Computed values

With r2SCAN, we obtain for Rb<sub>6</sub>H<sub>4</sub>ClF in No. 12 (using the K<sub>6</sub>H<sub>4</sub>ClF cell parameters) an average electron effective mass of 0.59 mₑ.
With GLLB-SC, we obtain for C<sub>4</sub>Cl<sub>4</sub>S<sub>3</sub> in No. 2 (1.5 GPa) an average electron effective mass of 1.86 mₑ.
With r2SCAN, we obtain for Cu<sub>4</sub>FeSi<sub>2</sub>S<sub>7</sub> in No. 5 (remark: not the ground state) an average electron effective mass of 3.67 mₑ.
Calculations on LiLuRhSb in F-43m (on the lattice of LiScRhSb) with r2SCAN+SOC yield an average electron effective mass of 0.38 mₑ.
Calculations on RbGeCl<sub>3</sub> in No. 148 with PBEsol yield an average electron effective mass of 1.09 mₑ.
With HSE06+D3(BJ), we obtain for C<sub>6</sub>H<sub>4</sub>Br<sub>2</sub>O<sub>2</sub>S in No. 7 (-1% (001) biaxial strain) an average electron effective mass of 0.97 mₑ.
In experiments on ZnS (phase not stated), the electron mass is 0.28 m_e (at Γ). With vdW-DF-C09, we obtain for 4H-ZnS in No. 186 an average electron effective mass of 0.17 mₑ.
Calculations on PbMg2O3 in Immm with HSE06 yield an average electron effective mass of 0.30 mₑ.
With r2SCAN, we obtain for MgZn3Se4 in P-4m2 an average electron effective mass of 0.15 mₑ.
With r2SCAN, we obtain for Ta<sub>2</sub>MoO<sub>8</sub> (tantalum molybdenum oxide) in No. 35 (+1.6% (100) biaxial strain) (remark: doubtful) an average electron effective mass of 3.65 mₑ.
With PBEsol, we obtain for HfZrO<sub>2</sub>Se<sub>2</sub> in No. 25 an average electron effective mass of 0.21 mₑ.
Calculations on MgGeO3 in Pbca (-0.75% biaxial strain in the (001) plane) with LDA yield an average electron effective mass of 0.36 mₑ.
Calculations on GeSiCSn in No. 24 (under uniaxial strain of +2% in the [010] direction) with PBEsol yield an average electron effective mass of 0.34 mₑ.
Calculations on Ba<sub>2</sub>PbS<sub>3</sub> (barium lead sulfide) in No. 164 with WC yield an average electron effective mass of 0.33 mₑ.
Calculations on ordered Sc<sub>2</sub>Te<sub>0.5</sub>Se<sub>2.5</sub> in No. 5 (under uniaxial strain of +3.6% in the [100] direction) with r2SCAN (remark: doubtful) yield an average electron effective mass of 1.27 mₑ.
With LDA, we obtain for Y<sub>3</sub>GaO<sub>6</sub> (yttrium gallium oxide) in No. 36 an average electron effective mass of 0.46 mₑ.
With PBEsol, we obtain for cubic CaSiO<sub>3</sub> perovskite (under uniaxial strain of -3% in the [001] direction) an average electron effective mass of 0.40 mₑ.
With HSE06, we obtain for LiScPb2O6 in R3 an average electron effective mass of 0.39 mₑ.
With LDA, we obtain for ordered Sn<sub>0.625</sub>Ge<sub>0.375</sub>O in No. 107 (using the Pb<sub>5</sub>Ge<sub>3</sub>O<sub>8</sub> cell parameters) an average electron effective mass of 0.36 mₑ.
Calculations on In<sub>2</sub>Ga<sub>3</sub>Al<sub>3</sub>P<sub>8</sub> (indium gallium aluminum phosphide) in No. 156 with HSE06 (remark: doubtful) yield an average electron effective mass of 0.32 mₑ.
Calculations on NaMgSb (sodium magnesium antimonide) in No. 129 (under uniaxial strain of -1% in the [110] direction) with PBEsol yield an average electron effective mass of 0.39 mₑ.
With PBEsol, we obtain for LaSF in No. 129 (+0.5% (001) biaxial strain) an average electron effective mass of 0.44 mₑ.
Calculations on Br<sub>3</sub>F in No. 36 with r2SCAN+D3(BJ) yield an average electron effective mass of 0.65 mₑ.
With TASK, we obtain for CTe<sub>2</sub> in No. 136 an average electron effective mass of 0.85 mₑ.
With PBEsol, we obtain for La<sub>2</sub>BiAlO<sub>6</sub> (lanthanum bismuth aluminum oxide) in No. 87 an average electron effective mass of 0.91 mₑ.
With rVV10, we obtain for C<sub>14</sub>H<sub>14</sub>N<sub>4</sub>O<sub>4</sub> in No. 2 (ε<sub>biax</sub> = +4.5% in the (100) plane, all other strains zero) (remark: doubtful) an average electron effective mass of 5.54 mₑ.
With rev-vdW-DF2, we obtain for C<sub>10</sub>H<sub>8</sub>I<sub>2</sub>N<sub>2</sub>Pt in No. 15 (2 GPa) (remark: doubtful) an average electron effective mass of 2.44 mₑ.
Calculations on Ag<sub>3</sub>YGa<sub>2</sub>Se<sub>6</sub> (silver yttrium gallium selenide) in No. 82 with PBEsol yield an average electron effective mass of 0.14 mₑ.
Calculations on BeFeSi in I4mm with mBJ yield an average electron effective mass of 1.48 mₑ.
With r2SCAN, we obtain for KCN<sub>5</sub>O<sub>2</sub> in No. 9 (remark: doubtful) an average electron effective mass of 5.39 mₑ.
With r2SCAN, we obtain for In6WO12 in R-3 (+1.6% biaxial strain in the (10-10) plane) an average electron effective mass of 0.26 mₑ.
Calculations on S<sub>2</sub>As<sub>2</sub>O<sub>9</sub> in No. 14 (0.5 GPa) with HSE06+D3(BJ) (remark: doubtful: the result may have an error that comes from the set-up or the analysis) yield an average electron effective mass of 1.64 mₑ.